Computed values

hydroxylated monoclinic HfO2(-111), with 2.3 terminal OH and 2.3 bridging OH per nm², surface O atom (bonded to 3 Hf, and to Al of the adsorbate; 1.3 Å below the adsorbate-free surface's top heavy atom) beside intact adsorbed AlMe3, coverage 0.76 per nm² / r²SCAN+rVV10 / smallest bond length d(O–Hf): 2.20 Å / length of the longest oxygen–hafnium bond: 2.21 Å / bond length between surface O and adsorbate Al: 1.94 Å